Relaxed structures from a DFT study of these cases:
- a 2-atom Nb cluster on bare α-Al2O3(0001)
- a single Nb adatom on bare α-Al2O3(0001)
- a 3-atom Nb cluster on bare α-Al2O3(0001)
- a 4-atom Nb cluster on bare α-Al2O3(0001)
- a 5-atom Nb cluster on bare α-Al2O3(0001)
- a 6-atom Nb cluster on bare α-Al2O3(0001)

They can include metastable forms and reference structures, such as a clean host or a free molecule. Learned potentials proposed many of the starting structures, and made any amorphous part.

A slab (Al56Nb3O84, net moment 1 μB), relaxed in r2SCAN+rVV10 with the first 35 atoms held:
143
Lattice="12.5758 0 0 -6.2879 10.891 0 0 0 25.3" pbc="T T F"
Al 0.001 0 2
Al 8.085 1.556 2
Al 3.594 3.112 2
Al -0.897 4.668 2
Al 7.187 6.224 2
Al 2.696 7.78 2
Al -1.796 9.336 2
O 11.002 0.59 2.137
O 1.299 1.069 2.137
O 3.871 1.453 2.137
O 6.511 2.146 2.137
O 9.383 2.625 2.137
O -0.621 3.009 2.137
O 2.019 3.702 2.137
O 4.892 4.181 2.137
O 7.464 4.565 2.137
O -2.472 5.258 2.137
O 0.401 5.737 2.137
O 2.972 6.121 2.137
O 5.612 6.814 2.137
O -4.091 7.293 2.137
O -1.519 7.677 2.137
O 1.121 8.369 2.137
O 3.994 8.848 2.137
O 6.565 9.233 2.137
O -3.37 9.925 2.137
O -0.498 10.404 2.137
O 2.074 10.789 2.137
Al 5.39 1.038 3.002
Al 0.899 2.593 3.002
Al 8.984 4.149 3.002
Al 4.492 5.705 3.002
Al 0.001 7.261 3.002
Al -4.49 8.817 3.002
Al 3.594 10.373 3.002
Al 2.698 0.521 3.281
Al 10.779 2.075 3.279
Al 6.288 3.631 3.287
Al 1.796 5.184 3.285
Al -2.693 6.744 3.287
Al 5.392 8.296 3.279
Al 0.898 9.854 3.284
O 4.282 0.065 4.28
O 6.789 0.561 4.282
O 9.586 0.938 4.282
O -0.215 1.626 4.259
O 2.305 2.118 4.275
O 5.106 2.496 4.284
O 7.87 3.175 4.291
O 10.378 3.677 4.286
O 0.613 4.049 4.28
O 3.387 4.733 4.278
O 5.901 5.231 4.292
O 8.699 5.601 4.289
O -1.118 6.28 4.295
O 1.401 6.777 4.287
O 4.204 7.15 4.282
O 6.972 7.836 4.285
O -3.089 8.337 4.29
O -0.29 8.71 4.286
O 2.473 9.4 4.279
O 4.99 9.892 4.261
O -4.772 10.265 4.26
Al 0.004 0.005 5.104
Al 8.074 1.551 5.184
Al 3.592 3.115 5.176
Al -0.894 4.66 5.186
Al 7.199 6.225 5.19
Al 2.689 7.779 5.17
Al -1.796 9.342 5.183
Al 5.396 1.042 5.584
Al 0.913 2.602 5.609
Al 8.978 4.155 5.575
Al 4.489 5.697 5.571
Al -0.009 7.253 5.595
Al -4.475 8.819 5.608
Al 3.581 10.372 5.597
O 11.19 0.49 6.411
O 1.121 0.951 6.423
O -0.627 3.224 6.443
O 2.219 3.6 6.449
O 3.797 8.729 6.43
O 6.565 9.446 6.424
O 8.374 0.121 6.485
O 3.892 1.667 6.472
O 6.689 2.03 6.489
O 9.205 2.53 6.494
O 4.72 4.107 6.496
O 7.49 4.773 6.503
O -2.331 5.121 6.538
O 0.208 5.631 6.493
O 3.005 6.315 6.513
O 5.782 6.705 6.495
O 8.276 7.199 6.496
O -1.52 7.882 6.488
O 1.29 8.248 6.474
O -3.19 9.835 6.469
O -0.681 10.322 6.494
Al 5.374 8.31 7.344
Al 2.691 0.547 7.448
Al 10.79 2.071 7.365
Al 6.302 3.635 7.49
Al 1.784 5.145 7.503
Al -2.705 6.763 7.509
Al 0.902 9.852 7.481
Al 0.013 0 7.62
Al 8.122 1.53 7.789
Al 3.576 3.107 7.761
Al -0.864 4.63 7.795
Al 7.189 6.293 7.804
Al 2.687 7.785 7.755
Al -1.827 9.341 7.769
O -0.38 1.558 8.498
O 5.097 9.784 8.463
O 6.981 0.447 8.65
O 2.444 2.004 8.578
O 5.117 2.701 8.619
O 7.715 3.075 8.621
O 0.645 4.173 8.619
Al 9 4.177 8.628
O 3.19 4.625 8.64
O 6.074 5.149 8.63
Al 4.479 5.709 8.643
O -1.295 6.174 8.639
O 1.572 6.663 8.625
O 4.235 7.397 8.641
O -2.955 8.249 8.62
O -0.292 8.917 8.622
O 2.287 9.302 8.596
O -4.798 10.503 8.621
O -2.212 10.873 8.636
Al 5.397 1.039 8.732
O 9.688 1.089 8.668
O -2.007 3.508 8.659
O 8.694 5.842 8.663
O 6.752 7.867 8.685
Al -0.003 7.258 8.774
Al -4.442 8.838 9.244
Al 3.512 10.314 9.215
Al 0.975 2.594 9.288
Nb 11.499 1.202 10.408
Nb 5.651 9.189 10.413
Nb 1.032 0.017 10.793

A slab (Al56Nb3O84, net moment 1 μB), relaxed in r2SCAN+rVV10 with the first 35 atoms held:
143
Lattice="12.5758 0 0 -6.2879 10.891 0 0 0 25.3" pbc="T T F"
Al 0.001 0 2
Al 8.085 1.556 2
Al 3.594 3.112 2
Al -0.897 4.668 2
Al 7.187 6.224 2
Al 2.696 7.78 2
Al -1.796 9.336 2
O 11.002 0.59 2.137
O 1.299 1.069 2.137
O 3.871 1.453 2.137
O 6.511 2.146 2.137
O 9.383 2.625 2.137
O -0.621 3.009 2.137
O 2.019 3.702 2.137
O 4.892 4.181 2.137
O 7.464 4.565 2.137
O -2.472 5.258 2.137
O 0.401 5.737 2.137
O 2.972 6.121 2.137
O 5.612 6.814 2.137
O -4.091 7.293 2.137
O -1.519 7.677 2.137
O 1.121 8.369 2.137
O 3.994 8.848 2.137
O 6.565 9.233 2.137
O -3.37 9.925 2.137
O -0.498 10.404 2.137
O 2.074 10.789 2.137
Al 5.39 1.038 3.002
Al 0.899 2.593 3.002
Al 8.984 4.149 3.002
Al 4.492 5.705 3.002
Al 0.001 7.261 3.002
Al -4.49 8.817 3.002
Al 3.594 10.373 3.002
Al 2.696 0.517 3.277
Al 10.777 2.076 3.284
Al 6.291 3.63 3.283
Al 1.796 5.192 3.288
Al -2.693 6.74 3.281
Al 5.388 8.296 3.287
Al 0.901 9.855 3.282
O 4.276 0.069 4.262
O 6.799 0.563 4.277
O 9.598 0.936 4.283
O -0.213 1.613 4.286
O 2.296 2.127 4.287
O 5.112 2.493 4.272
O 7.879 3.178 4.276
O 10.397 3.671 4.287
O 0.612 4.04 4.287
O 3.361 4.722 4.303
O 5.886 5.226 4.286
O 8.694 5.597 4.279
O -1.114 6.285 4.279
O 1.403 6.784 4.287
O 4.195 7.155 4.293
O 6.966 7.842 4.288
O -3.096 8.336 4.261
O -0.281 8.708 4.263
O 2.485 9.401 4.283
O 4.991 9.891 4.282
O -4.786 10.276 4.284
Al -1.791 9.332 5.11
Al 8.09 1.565 5.179
Al 3.618 3.103 5.175
Al -0.894 4.681 5.188
Al 7.184 6.216 5.178
Al 2.687 7.788 5.194
Al 6.272 10.877 5.18
Al 0.887 2.601 5.54
Al 5.417 1.041 5.604
Al 8.984 4.143 5.582
Al 4.476 5.712 5.6
Al 0.009 7.258 5.618
Al -4.501 8.8 5.6
Al 3.592 10.375 5.586
O 3.872 1.682 6.421
O -1.528 7.891 6.44
O -3.186 9.81 6.415
O -0.677 10.284 6.422
O 8.375 0.109 6.48
O 11.179 0.468 6.484
O 1.128 0.995 6.491
O 6.709 2.048 6.451
O 9.208 2.535 6.484
O -0.581 3.196 6.51
O 4.681 4.085 6.481
O 7.478 4.769 6.488
O -2.298 5.136 6.477
O 0.207 5.628 6.465
O 2.963 6.331 6.505
O 5.781 6.707 6.481
O 8.307 7.182 6.463
O 1.298 8.281 6.474
O 3.806 8.773 6.508
O 6.584 9.465 6.49
O 2.115 3.525 6.605
Al 2.728 0.518 7.302
Al -2.683 6.734 7.431
Al 0.888 9.884 7.447
Al 10.784 2.07 7.498
Al 6.286 3.616 7.484
Al 1.761 5.235 7.545
Al 5.392 8.3 7.491
Al -1.786 9.322 7.632
Al 8.062 1.556 7.766
Al 3.628 3.094 7.797
Al -0.892 4.708 7.789
Al 7.191 6.241 7.76
Al 2.641 7.788 7.795
Al -6.254 10.872 7.784
O 4.129 0.028 8.439
Al 0.944 2.625 8.381
O 6.911 0.459 8.595
O 9.601 1.139 8.623
O -0.35 1.528 8.592
O 5.142 2.668 8.597
O 7.685 3.082 8.635
O -2.016 3.571 8.621
O 3.194 4.634 8.642
O 6.063 5.125 8.616
O 8.716 5.826 8.635
O -1.302 6.246 8.599
O 1.493 6.717 8.644
O 4.192 7.374 8.636
O 6.795 7.766 8.606
O -2.918 8.239 8.599
O -0.298 8.946 8.62
O -4.663 10.451 8.645
O 2.506 1.926 8.673
Al 8.983 4.155 8.734
O 0.612 4.272 8.651
O 2.27 9.33 8.651
O 5.194 9.789 8.657
Al 3.604 10.371 8.727
Al 4.487 5.715 8.779
Al -4.538 8.777 9.197
Al 5.435 1.101 9.269
Al -0.045 7.241 9.276
Nb -3.07 10.839 10.282
Nb -0.622 9.513 10.698
Nb -2.455 8.2 10.753

A slab (Al56Nb3O84, net moment 3 μB), relaxed in r2SCAN+rVV10 with the first 35 atoms held:
143
Lattice="12.5758 0 0 -6.2879 10.891 0 0 0 25.3" pbc="T T F"
Al 0.001 0 2
Al 8.085 1.556 2
Al 3.594 3.112 2
Al -0.897 4.668 2
Al 7.187 6.224 2
Al 2.696 7.78 2
Al -1.796 9.336 2
O 11.002 0.59 2.137
O 1.299 1.069 2.137
O 3.871 1.453 2.137
O 6.511 2.146 2.137
O 9.383 2.625 2.137
O -0.621 3.009 2.137
O 2.019 3.702 2.137
O 4.892 4.181 2.137
O 7.464 4.565 2.137
O -2.472 5.258 2.137
O 0.401 5.737 2.137
O 2.972 6.121 2.137
O 5.612 6.814 2.137
O -4.091 7.293 2.137
O -1.519 7.677 2.137
O 1.121 8.369 2.137
O 3.994 8.848 2.137
O 6.565 9.233 2.137
O -3.37 9.925 2.137
O -0.498 10.404 2.137
O 2.074 10.789 2.137
Al 5.39 1.038 3.002
Al 0.899 2.593 3.002
Al 8.984 4.149 3.002
Al 4.492 5.705 3.002
Al 0.001 7.261 3.002
Al -4.49 8.817 3.002
Al 3.594 10.373 3.002
Al 2.693 0.525 3.283
Al 10.777 2.065 3.274
Al 6.289 3.632 3.289
Al 1.806 5.183 3.279
Al -2.701 6.744 3.283
Al 5.39 8.297 3.287
Al 0.905 9.858 3.29
O 4.268 0.082 4.283
O 6.779 0.557 4.281
O 9.586 0.921 4.265
O -0.203 1.615 4.264
O 2.304 2.125 4.289
O 5.099 2.493 4.292
O 7.86 3.175 4.273
O 10.377 3.67 4.254
O 0.619 4.062 4.266
O 3.378 4.731 4.28
O 5.89 5.229 4.28
O 8.698 5.604 4.282
O -1.105 6.293 4.279
O 1.402 6.791 4.292
O 4.209 7.15 4.276
O 6.989 7.836 4.284
O -3.055 8.334 4.315
O -0.304 8.709 4.31
O 2.465 9.382 4.296
O 4.996 9.88 4.268
O -4.761 10.258 4.279
Al -0.912 4.653 5.093
Al 8.077 1.545 5.166
Al 3.598 3.129 5.195
Al 7.179 6.219 5.188
Al 2.724 7.764 5.206
Al -1.797 9.402 5.184
Al 6.294 10.875 5.153
Al 0.021 7.262 5.525
Al 5.387 1.059 5.611
Al 0.932 2.576 5.601
Al 8.953 4.157 5.602
Al 4.504 5.704 5.595
Al -4.482 8.801 5.599
Al 3.572 10.347 5.618
O 11.197 0.471 6.395
O 9.191 2.506 6.396
O -0.613 3.226 6.38
O -2.279 5.153 6.439
O 8.358 0.123 6.477
O 1.114 0.95 6.463
O 3.858 1.667 6.502
O 6.679 2.044 6.489
O 2.184 3.611 6.489
O 4.698 4.092 6.501
O 7.453 4.786 6.461
O 0.227 5.666 6.511
O 2.995 6.323 6.479
O 5.789 6.704 6.489
O 8.321 7.187 6.498
O 1.248 8.238 6.547
O 3.791 8.722 6.462
O 6.583 9.427 6.469
O -3.168 9.773 6.503
O -0.697 10.31 6.487
O -1.381 7.749 6.677
Al 10.767 2.038 7.231
Al 2.663 0.547 7.513
Al 6.308 3.632 7.502
Al 1.832 5.208 7.478
Al -2.739 6.684 7.53
Al 5.373 8.312 7.497
Al -0.914 4.61 7.595
Al 0.946 9.901 7.567
Al 6.265 10.874 7.731
Al 8.115 1.585 7.762
Al 3.556 3.107 7.79
Al 7.193 6.198 7.778
Al 2.708 7.835 7.835
Al -1.787 9.363 7.822
Al -0.038 7.293 8.21
O 10.496 3.509 8.438
O -0.409 1.577 8.525
O 9.677 1.14 8.575
O 5.097 2.708 8.644
O 7.743 3.121 8.596
O 6.062 5.11 8.645
O 8.719 5.745 8.63
O 1.533 6.675 8.583
O 6.793 7.738 8.63
O -0.256 8.944 8.645
O 2.373 9.385 8.646
O 5.123 9.806 8.564
O -4.788 10.473 8.628
O 4.08 0.001 8.654
O 6.981 0.501 8.654
O 2.399 2.031 8.652
O 0.537 4.216 8.663
O 3.164 4.638 8.658
O -1.218 6.054 8.731
O 4.22 7.356 8.653
O -2.91 8.204 8.654
Al 5.396 1.057 8.815
Al 4.484 5.695 8.773
Al -4.491 8.812 8.778
Al 8.996 4.143 9.239
Al 0.878 2.563 9.261
Al 3.649 10.386 9.332
Nb 10.849 2.175 10.157
Nb -0.657 4.675 10.414
Nb 10.902 0.69 11.859

A slab (Al56Nb3O84, net moment 1 μB), relaxed in PBEsol with the first 35 atoms held:
143
Lattice="12.5758 0 0 -6.2879 10.891 0 0 0 25.3" pbc="T T F"
Al 0.001 0 2
Al 8.085 1.556 2
Al 3.594 3.112 2
Al -0.897 4.668 2
Al 7.187 6.224 2
Al 2.696 7.78 2
Al -1.796 9.336 2
O 11.002 0.59 2.137
O 1.299 1.069 2.137
O 3.871 1.453 2.137
O 6.511 2.146 2.137
O 9.383 2.625 2.137
O -0.621 3.009 2.137
O 2.019 3.702 2.137
O 4.892 4.181 2.137
O 7.464 4.565 2.137
O -2.472 5.258 2.137
O 0.401 5.737 2.137
O 2.972 6.121 2.137
O 5.612 6.814 2.137
O -4.091 7.293 2.137
O -1.519 7.677 2.137
O 1.121 8.369 2.137
O 3.994 8.848 2.137
O 6.565 9.233 2.137
O -3.37 9.925 2.137
O -0.498 10.404 2.137
O 2.074 10.789 2.137
Al 5.39 1.038 3.002
Al 0.899 2.593 3.002
Al 8.984 4.149 3.002
Al 4.492 5.705 3.002
Al 0.001 7.261 3.002
Al -4.49 8.817 3.002
Al 3.594 10.373 3.002
Al 2.698 0.521 3.293
Al 10.779 2.076 3.294
Al 6.289 3.628 3.296
Al 1.793 5.182 3.299
Al -2.691 6.742 3.299
Al 5.393 8.299 3.289
Al 0.898 9.856 3.294
O 4.281 0.066 4.287
O 6.783 0.565 4.285
O 9.589 0.94 4.288
O -0.214 1.629 4.271
O 2.302 2.114 4.287
O 5.101 2.503 4.297
O 7.865 3.177 4.294
O 10.379 3.672 4.294
O 0.613 4.048 4.296
O 3.383 4.735 4.293
O 5.9 5.231 4.297
O 8.705 5.601 4.292
O -1.109 6.278 4.306
O 1.416 6.77 4.313
O 4.199 7.149 4.294
O 6.968 7.833 4.295
O -3.087 8.333 4.298
O -0.281 8.706 4.296
O 2.47 9.406 4.281
O 4.989 9.891 4.271
O -4.769 10.265 4.27
Al 0.002 0.008 5.121
Al 8.072 1.554 5.194
Al 3.58 3.109 5.199
Al -0.898 4.652 5.212
Al 7.211 6.218 5.199
Al 2.691 7.805 5.185
Al -1.789 9.339 5.192
Al 4.493 5.692 5.545
Al 5.396 1.043 5.595
Al 0.902 2.601 5.634
Al 8.982 4.146 5.593
Al 0 7.241 5.612
Al -4.471 8.818 5.617
Al 3.579 10.394 5.617
O 11.199 0.5 6.435
O 3.791 8.735 6.435
O 6.571 9.451 6.432
O 8.349 0.118 6.473
O 1.122 0.953 6.456
O 3.894 1.668 6.495
O 6.676 2.037 6.506
O 9.194 2.532 6.505
O -0.632 3.206 6.488
O 2.216 3.595 6.475
O 4.716 4.132 6.532
O 7.49 4.776 6.511
O -2.323 5.125 6.541
O 0.222 5.623 6.531
O 5.76 6.701 6.514
O 8.271 7.196 6.511
O -1.513 7.874 6.504
O 1.305 8.232 6.499
O -3.186 9.831 6.483
O -0.681 10.318 6.507
O 3.081 6.289 6.622
Al 5.37 8.328 7.328
Al 2.698 0.539 7.466
Al 10.762 2.05 7.462
Al 6.298 3.64 7.532
Al -2.7 6.747 7.525
Al 0.908 9.858 7.506
Al 1.776 5.123 7.578
Al 0.014 0.011 7.654
Al 8.101 1.532 7.8
Al 3.564 3.105 7.81
Al -0.869 4.608 7.831
Al 7.186 6.279 7.824
Al 2.694 7.812 7.819
Al -1.821 9.333 7.787
Al 4.448 5.729 8.346
O 5.088 9.79 8.455
O 9.635 1.084 8.64
O -0.413 1.499 8.639
O 2.447 1.981 8.619
O 6.046 5.159 8.626
O -2.938 8.226 8.643
O -0.287 8.921 8.646
O 2.287 9.329 8.63
O -4.782 10.492 8.65
O 6.973 0.439 8.674
Al 5.387 1.037 8.714
O 5.11 2.705 8.653
O 7.688 3.074 8.656
O -2.02 3.509 8.683
O 0.634 4.147 8.684
Al 8.985 4.167 8.655
O 3.185 4.622 8.682
O 8.689 5.844 8.697
O -1.303 6.158 8.671
O 1.583 6.661 8.672
O 4.27 7.434 8.693
O 6.746 7.873 8.687
O -2.223 10.858 8.667
Al -0.007 7.251 8.754
Al 0.977 2.557 9.349
Al -4.428 8.809 9.267
Al 3.493 10.361 9.317
Nb 5.601 9.053 10.295
Nb 11.757 0.969 10.628
Nb -5.098 10.841 10.797

A slab (Al56Nb3O84, net moment 1 μB), relaxed in rev-vdW-DF2 with the first 35 atoms held:
143
Lattice="12.5758 0 0 -6.2879 10.891 0 0 0 25.3" pbc="T T F"
Al 0.001 0 2
Al 8.085 1.556 2
Al 3.594 3.112 2
Al -0.897 4.668 2
Al 7.187 6.224 2
Al 2.696 7.78 2
Al -1.796 9.336 2
O 11.002 0.59 2.137
O 1.299 1.069 2.137
O 3.871 1.453 2.137
O 6.511 2.146 2.137
O 9.383 2.625 2.137
O -0.621 3.009 2.137
O 2.019 3.702 2.137
O 4.892 4.181 2.137
O 7.464 4.565 2.137
O -2.472 5.258 2.137
O 0.401 5.737 2.137
O 2.972 6.121 2.137
O 5.612 6.814 2.137
O -4.091 7.293 2.137
O -1.519 7.677 2.137
O 1.121 8.369 2.137
O 3.994 8.848 2.137
O 6.565 9.233 2.137
O -3.37 9.925 2.137
O -0.498 10.404 2.137
O 2.074 10.789 2.137
Al 5.39 1.038 3.002
Al 0.899 2.593 3.002
Al 8.984 4.149 3.002
Al 4.492 5.705 3.002
Al 0.001 7.261 3.002
Al -4.49 8.817 3.002
Al 3.594 10.373 3.002
Al 2.698 0.521 3.3
Al 10.778 2.077 3.301
Al 6.289 3.629 3.304
Al 1.794 5.183 3.307
Al -2.691 6.742 3.306
Al 5.392 8.298 3.298
Al 0.898 9.855 3.302
O 4.279 0.064 4.297
O 6.786 0.563 4.295
O 9.591 0.939 4.297
O -0.215 1.627 4.282
O 2.302 2.114 4.296
O 5.102 2.5 4.303
O 7.865 3.178 4.303
O 10.38 3.672 4.303
O 0.611 4.048 4.306
O 3.381 4.735 4.304
O 5.897 5.229 4.307
O 8.703 5.603 4.303
O -1.112 6.28 4.311
O 1.412 6.771 4.317
O 4.202 7.151 4.306
O 6.968 7.835 4.304
O -3.087 8.335 4.307
O -0.281 8.709 4.303
O 2.472 9.402 4.293
O 4.991 9.89 4.283
O -4.769 10.267 4.281
Al 0.002 0.007 5.135
Al 8.076 1.556 5.203
Al 3.584 3.11 5.204
Al -0.901 4.657 5.219
Al 7.204 6.218 5.204
Al 2.69 7.794 5.199
Al -1.788 9.338 5.203
Al 5.396 1.04 5.614
Al 0.9 2.603 5.646
Al 8.982 4.149 5.618
Al 4.488 5.693 5.588
Al 0 7.245 5.629
Al -4.469 8.818 5.63
Al 3.578 10.389 5.631
O 8.348 0.116 6.492
O 11.196 0.496 6.461
O 1.121 0.956 6.479
O 3.889 1.664 6.509
O 6.68 2.04 6.522
O 9.196 2.529 6.519
O -0.634 3.203 6.511
O 2.214 3.598 6.494
O 4.717 4.112 6.541
O 7.478 4.78 6.526
O -2.312 5.134 6.549
O 0.222 5.623 6.54
O 5.769 6.708 6.531
O 8.278 7.195 6.53
O -1.515 7.876 6.518
O 1.301 8.242 6.515
O 3.798 8.734 6.463
O 6.574 9.45 6.456
O -3.189 9.833 6.505
O -0.68 10.313 6.525
O 3.044 6.306 6.612
Al 5.377 8.327 7.349
Al 2.699 0.539 7.483
Al 10.759 2.051 7.484
Al 6.296 3.636 7.532
Al -2.694 6.745 7.535
Al 0.908 9.856 7.522
Al 1.777 5.138 7.571
Al 0.013 0.013 7.68
Al 8.099 1.534 7.814
Al 3.568 3.102 7.815
Al -0.872 4.615 7.843
Al 7.189 6.273 7.83
Al 2.691 7.81 7.829
Al -1.817 9.333 7.806
O 5.095 9.787 8.499
O 2.446 1.984 8.643
Al 4.458 5.723 8.583
O 6.968 0.445 8.7
O 9.629 1.087 8.664
O -0.41 1.497 8.681
O 5.108 2.705 8.682
O 7.688 3.074 8.685
O -2.022 3.519 8.716
O 0.635 4.159 8.696
O 3.179 4.615 8.712
O 6.062 5.153 8.674
O 8.69 5.837 8.722
O -1.297 6.163 8.7
O 1.583 6.666 8.703
O 4.258 7.434 8.747
O 6.75 7.862 8.717
O -2.936 8.225 8.665
O -0.287 8.916 8.68
O 2.293 9.33 8.651
O -4.782 10.485 8.68
O -2.218 10.859 8.699
Al 5.386 1.04 8.823
Al 8.981 4.163 8.806
Al -0.003 7.253 8.858
Al -4.426 8.8 9.291
Al 3.493 10.367 9.347
Al 0.978 2.576 9.369
Nb 5.604 9.056 10.355
Nb 11.782 0.979 10.7
Nb -5.058 10.856 10.845

A slab (Al56Nb3O84, net moment 3 μB), relaxed in PBEsol with the first 35 atoms held:
143
Lattice="12.5758 0 0 -6.2879 10.891 0 0 0 25.3" pbc="T T F"
Al 0.001 0 2
Al 8.085 1.556 2
Al 3.594 3.112 2
Al -0.897 4.668 2
Al 7.187 6.224 2
Al 2.696 7.78 2
Al -1.796 9.336 2
O 11.002 0.59 2.137
O 1.299 1.069 2.137
O 3.871 1.453 2.137
O 6.511 2.146 2.137
O 9.383 2.625 2.137
O -0.621 3.009 2.137
O 2.019 3.702 2.137
O 4.892 4.181 2.137
O 7.464 4.565 2.137
O -2.472 5.258 2.137
O 0.401 5.737 2.137
O 2.972 6.121 2.137
O 5.612 6.814 2.137
O -4.091 7.293 2.137
O -1.519 7.677 2.137
O 1.121 8.369 2.137
O 3.994 8.848 2.137
O 6.565 9.233 2.137
O -3.37 9.925 2.137
O -0.498 10.404 2.137
O 2.074 10.789 2.137
Al 5.39 1.038 3.002
Al 0.899 2.593 3.002
Al 8.984 4.149 3.002
Al 4.492 5.705 3.002
Al 0.001 7.261 3.002
Al -4.49 8.817 3.002
Al 3.594 10.373 3.002
Al 2.694 0.525 3.295
Al 10.777 2.065 3.284
Al 6.289 3.632 3.3
Al 1.806 5.183 3.29
Al -2.701 6.744 3.294
Al 5.39 8.296 3.298
Al 0.905 9.858 3.302
O 4.266 0.084 4.295
O 6.776 0.556 4.291
O 9.588 0.92 4.272
O -0.204 1.618 4.27
O 2.306 2.124 4.298
O 5.101 2.494 4.305
O 7.858 3.176 4.282
O 10.374 3.667 4.262
O 0.622 4.064 4.275
O 3.377 4.733 4.291
O 5.889 5.228 4.289
O 8.699 5.606 4.291
O -1.105 6.296 4.289
O 1.403 6.789 4.304
O 4.211 7.15 4.285
O 6.987 7.837 4.293
O -3.055 8.332 4.325
O -0.3 8.711 4.32
O 2.464 9.383 4.305
O 4.995 9.877 4.276
O -4.758 10.257 4.287
Al -0.913 4.653 5.101
Al 8.076 1.544 5.177
Al 3.598 3.131 5.21
Al 7.178 6.218 5.201
Al 2.725 7.765 5.222
Al -1.796 9.399 5.201
Al -6.28 10.876 5.16
Al 0.023 7.264 5.544
Al 5.387 1.059 5.625
Al 0.935 2.575 5.614
Al 8.952 4.159 5.616
Al 4.504 5.705 5.606
Al -4.482 8.802 5.609
Al 3.569 10.346 5.631
O 11.199 0.468 6.405
O 9.188 2.506 6.407
O -0.61 3.23 6.39
O 8.356 0.124 6.494
O 1.116 0.946 6.474
O 3.859 1.668 6.525
O 6.676 2.047 6.516
O 2.181 3.614 6.51
O 4.697 4.098 6.528
O 7.452 4.787 6.478
O -2.276 5.158 6.451
O 0.23 5.669 6.542
O 2.999 6.321 6.505
O 5.784 6.704 6.511
O 8.32 7.19 6.517
O 3.793 8.723 6.481
O 6.583 9.423 6.49
O -3.172 9.772 6.526
O -0.695 10.312 6.511
O 1.253 8.242 6.567
O -1.382 7.75 6.695
Al 10.769 2.037 7.235
Al 2.66 0.548 7.539
Al 6.313 3.635 7.537
Al 1.831 5.211 7.51
Al 5.37 8.314 7.527
Al -0.914 4.609 7.618
Al -2.739 6.683 7.554
Al 0.952 9.901 7.598
Al 6.265 10.873 7.75
Al 8.118 1.589 7.789
Al 3.552 3.107 7.819
Al 7.191 6.198 7.804
Al -1.782 9.361 7.849
Al 2.708 7.841 7.866
Al -0.038 7.285 8.243
O 10.485 3.498 8.436
O -0.404 1.585 8.527
O 9.683 1.14 8.597
O 7.75 3.125 8.637
O 1.54 6.674 8.621
O 5.127 9.807 8.6
O 6.993 0.498 8.693
O 2.4 2.028 8.687
O 5.098 2.72 8.68
O 0.522 4.222 8.726
O 3.149 4.634 8.695
O 6.069 5.105 8.681
Al 4.481 5.694 8.735
O 8.717 5.753 8.657
O 4.222 7.367 8.69
O 6.784 7.736 8.661
O -2.898 8.197 8.685
Al -4.488 8.811 8.747
O -0.25 8.945 8.682
O 2.374 9.39 8.689
O -4.789 10.484 8.66
O -2.217 10.888 8.688
Al 5.396 1.058 8.797
O -1.231 6.045 8.772
Al 0.878 2.554 9.317
Al 9.008 4.157 9.289
Al 3.657 10.391 9.385
Nb 10.865 2.163 10.137
Nb -0.722 4.621 10.424
Nb 10.921 0.758 11.866
